Computed values

Within DFT (r2SCAN), the hexagonal GaCu₂Y₃Mg₃ (101̄0) surface in P6̄2m (6.4 Å slab) is found to have a density of states within about 0.2 eV of the Fermi energy of 0.933 states/eV per atom. The (11-20) surface of Ge4C in R-3m (5.6 Å film) was studied in DFT (PBEsol), where its density of states within about 0.2 eV of the Fermi energy equals 0.330 states/eV per atom.